DFT results

Crystal, Symmetry, System, Method, Remark, Result
RuZnSn4, I4/mcm, "Cu substituting for Ru, 1 in 4", HISS, doubtful, density of electronic states g(E) within roughly 0.4 eV on either side of the Fermi level 0.324 states/eV per atom
Nb6SeS, Pm-3, -, LDA, -, density of electronic states g(E) within roughly 0.4 eV on either side of the Fermi level 0.577 states/eV per atom
NbPt3, I4/mmm, "neutral interstitial B atom (B_{i}), 36-atom cell", PBEsol, -, density of electronic states g(E) within roughly 0.4 eV on either side of the Fermi level 0.562 states/eV per atom
La2Ir4GaSi3, P-4m2, "neutral Si vacancy defect (Vac_{Si}) (5-fold site), 30-atom cell", HSE06, -, density of electronic states g(E) within roughly 0.4 eV on either side of the Fermi level 0.361 states/eV per atom
Hf4Ti3N7, R3m, "C-for-N substitution (C_{N}) (site 5 of 7), 4.76% C", r²SCAN+SOC, -, density of electronic states g(E) within roughly 0.4 eV on either side of the Fermi level 0.339 states/eV per atom
SrAu2AlSn, P4/nmm, -, r2SCAN, doubtful, density of electronic states g(E) within roughly 0.4 eV on either side of the Fermi level 0.379 states/eV per atom
Pd3AgSe6, R3, "Te substituting for Se (site 1 of 2), 1 in 24", optB88-vdW, doubtful, density of electronic states g(E) within roughly 0.4 eV on either side of the Fermi level 0.479 states/eV per atom
MgMoPd6, P4/mmm, "Co-for-Pd substitution (Co_{Pd}) (next to 4 Mo and 8 Pd), 1 in 24", r2SCAN, -, density of electronic states g(E) within roughly 0.4 eV on either side of the Fermi level 0.578 states/eV per atom
RbO8, P4/mmm, "neutral Rb vacancy, 36-atom cell", rVV10, -, density of electronic states g(E) within roughly 0.4 eV on either side of the Fermi level 0.404 states/eV per atom
TiRu2Ni2Al3, Cm, "Mo substituting for Ti, 1 in 4", r2SCAN, -, density of electronic states g(E) within roughly 0.4 eV on either side of the Fermi level 0.507 states/eV per atom
Ru5Ni2Al7, P4/mmm, -, LDA, -, density of electronic states g(E) within roughly 0.4 eV on either side of the Fermi level 0.572 states/eV per atom
TaNb2N3, P-3m1, "neutral Ta vacancy defect (Vac_{Ta}), 48-atom cell", HSE06, -, density of electronic states g(E) within roughly 0.4 eV on either side of the Fermi level 0.149 states/eV per atom
Zr3Co8Zn, Cm, "neutral Zr vacancy defect (Vac_{Zr}) (next to 12 Co and 4 Zr), 36-atom cell", PBEsol, doubtful: it relaxed to a cell whose proportions differ from the given one's by over 8%, density of electronic states g(E) within roughly 0.4 eV on either side of the Fermi level 1.238 states/eV per atom; degree of spin polarisation around E_F -37.94 %; net spin magnetisation per cell 16.23 μB; largest atomic spin magnetic moment 0.984 μB
AgRh5Se8, F-43m, -, r2SCAN, -, density of electronic states g(E) within roughly 0.4 eV on either side of the Fermi level 0.522 states/eV per atom
Mo3ZrS6Te2, Imm2, -, r²SCAN+D3(BJ), -, density of electronic states g(E) within roughly 0.4 eV on either side of the Fermi level 0.409 states/eV per atom
ZrNi6Al, P4/mmm, "neutral Ni vacancy defect (Vac_{Ni}) (next to 4 Al and 8 Ni), 32-atom cell", r2SCAN, -, density of electronic states g(E) within roughly 0.4 eV on either side of the Fermi level 0.697 states/eV per atom
SrAuAl6, P4/mmm, -, PBEsol+SOC, -, density of electronic states g(E) within roughly 0.4 eV on either side of the Fermi level 0.240 states/eV per atom
V2MoSi, P42/mmc, "neutral Si vacancy defect (Va_{Si}), 32-atom cell", HSE06, "doubtful: the average over energy may be far from the value at the Fermi level itself, and can even change the other way", density of electronic states g(E) within roughly 0.4 eV on either side of the Fermi level 0.574 states/eV per atom
MnRh2In, P4/mmm, "neutral Mn-on-In antisite defect (Mn_{In}), under -1% of biaxial strain in the (001) plane, 32-atom cell", SOGGA11, -, density of electronic states g(E) within roughly 0.4 eV on either side of the Fermi level 0.681 states/eV per atom; degree of spin polarisation around E_F 63.90 %; net spin magnetisation per cell 37.46 μB; largest atomic spin magnetic moment 3.681 μB
TiCu2Al, P63/mmc, "Pt-for-Cu substitution (Pt_{Cu}), 1 in 16", WC, -, density of electronic states g(E) within roughly 0.4 eV on either side of the Fermi level 0.474 states/eV per atom
YZr3Al8, P3m1, -, rev-vdW-DF2, -, density of electronic states g(E) within roughly 0.4 eV on either side of the Fermi level 0.417 states/eV per atom
Hf3SiC, Cmcm, -, PBEsol, -, density of electronic states g(E) within roughly 0.4 eV on either side of the Fermi level 0.527 states/eV per atom
W4Ir5Zn, P4/mmm, -, r²SCAN+SOC, -, density of electronic states g(E) within roughly 0.4 eV on either side of the Fermi level 0.448 states/eV per atom
BaTa4O6, P4/mmm, -, PBEsol, -, density of electronic states g(E) within roughly 0.4 eV on either side of the Fermi level 0.205 states/eV per atom
Co3AuSb12, R-3, "neutral Co-on-Sb antisite defect (Co_{Sb}) (next to 2 Co), 32-atom cell", MS-B86bl, -, density of electronic states g(E) within roughly 0.4 eV on either side of the Fermi level 0.348 states/eV per atom; degree of spin polarisation around E_F -0.60 %; net spin magnetisation per cell 2.314 μB; largest atomic spin magnetic moment 1.946 μB
Sr2MgRh4As3, C222, "Au-for-Rh substitution (Au_{Rh}) (site 2 of 3), 1 in 12", r²SCAN+SOC, -, density of electronic states g(E) within roughly 0.4 eV on either side of the Fermi level 0.554 states/eV per atom
Hf6PdIn2, P-62m, -, LDA, -, density of electronic states g(E) within roughly 0.4 eV on either side of the Fermi level 1.007 states/eV per atom
NbW3S6Se2, P-6m2, "neutral W interstitial (W_{i}), 36-atom cell", GFN1-xTB (tight binding), -, density of electronic states g(E) within roughly 0.4 eV on either side of the Fermi level 0.331 states/eV per atom
TiSn2PtSe8, P2/m, "neutral Se vacancy (next to 2 Sn and 1 Ti), 24-atom cell", rVV10, -, density of electronic states g(E) within roughly 0.4 eV on either side of the Fermi level 0.339 states/eV per atom
Mo4ReS9Te, Cm, -, LDA, -, density of electronic states g(E) within roughly 0.4 eV on either side of the Fermi level 0.447 states/eV per atom; largest atomic spin magnetic moment 0.000 μB
NpOS, P4/nmm, "P-for-S substitution (P_{S}), 1 in 8", PBEsol+U, doubtful, density of electronic states g(E) within roughly 0.4 eV on either side of the Fermi level 0.444 states/eV per atom; degree of spin polarisation around E_F 45.14 %
Ti3Ir3SiGe2, P-62m, -, AM05, -, density of electronic states g(E) within roughly 0.4 eV on either side of the Fermi level 0.706 states/eV per atom